Crystal	Space group	Case	Functional	Remark	A_iso(¹⁷⁷Hf) [MHz]	¹⁷⁷Hf dipolar HFC A_dip (A∥ = A_iso + 2A_dip) [MHz]
monoclinic HfO2	P2_1/c, #14	Ba-for-Hf substitution (Ba_Hf), charge -1, spin 1/2, about C1 symmetry, nucleus: Hf with 7 O at 2.04 to 2.21 Å, 2.16 Å from the atom with the most spin	DD-PBE0 on HSE06 geometries	this charge is never the stable one; the isotropic part lacks core polarization	-9.26	-0.49